Simulation summary

α-cristobalite SiO2(101) with 4.9 single silanols per nm², etch step (*O)3SiF + CH3F(g) → (*O)2SiF2 + *OCH3 (CH3F breaking the Si-O back bond), 1.63 nm² cell
functional: transition-state theory on HSE06-D3(BJ)//r2SCAN+rVV10 with a CCSD(T) cluster correction
remark: r2SCAN+rVV10 missed its lab check on barriers
log10(r/s⁻¹) for barrier crossing per vacant site from the gas at 1 Torr and 25 °C: -43.7
log10(r/s⁻¹) for barrier crossing per vacant site from the gas at 1 Torr and 250 °C: -24.1
log10(r/s⁻¹) for barrier crossing per vacant site from the gas at 1 Torr and 600 °C: -13.4
log10 of the elementary-step rate constant in s⁻¹ from the adsorbed state at T = 25 °C: -39.9
log10 of the elementary-step rate constant in s⁻¹ from the adsorbed state at T = 250 °C: -17.8
log10 of the elementary-step rate constant in s⁻¹ from the adsorbed state at T = 600 °C: -5.9

hydrogen-terminated Si(110) surface, reaction GaCH3(g) + H* → GaH(CH3)* (insertion in a surface bond) at a surface Si atom, cell area 1.25 nm²
functional: transition-state theory on HSE06-D3(BJ)//r2SCAN+rVV10 with a ωB97M-V cluster correction
remark: not checked against measurements
log10(r/s⁻¹) per free site from the gas at 1 Torr and 400 °C: -1.5
log10(r/s⁻¹) per free site from the gas at 1 Torr and 600 °C: -0.6
log10(r/s⁻¹) per free site from the gas at 1 Torr and 800 °C: 0.0
log10(r/s⁻¹) per free site from the gas at 1 Torr and 1000 °C: 0.4
log10 surface reaction rate constant (s⁻¹, from the adsorbed state, 400 °C): 5.9
log10 surface reaction rate constant (s⁻¹, from the adsorbed state, 600 °C): 7.2

Si0.5Ge0.5(100)-(2×1), with one Cl on each dimer atom, etch step Cl2(g) → Cl (held as an anion, near the surface but with no covalent bond to it) + Cl (on the site's own Ge and its neighbour Si), with the surface's Ge-Si (the named bond) parted (the first reaction of Cl2 near the Ge-Si dimer bond of (*Si)2(*SiCl)GeCl), at a site where one Si atom starts bonded to Cl at 2.04, Ge at 2.38, Ge at 2.39, Ge at 2.46 Å, 1.22 nm² cell
functional: transition-state theory on HSE06-D3(BJ)//r2SCAN+rVV10 with a ωB97M-V cluster correction
remark: r2SCAN+rVV10 missed its lab check on barriers; another bond may react more easily; one random arrangement of the alloy
log10(rate/s⁻¹) per free site, from the gas at 1 Torr and 25 °C: -10.5
log10(rate/s⁻¹) per free site, from the gas at 1 Torr and 250 °C: -4.9
log10(rate/s⁻¹) per free site, from the gas at 1 Torr and 600 °C: -1.8
log10 k_ads→TS (s⁻¹) at 25 °C, adsorbed state as reactant: -3.4
log10 k_ads→TS (s⁻¹) at 250 °C, adsorbed state as reactant: 3.1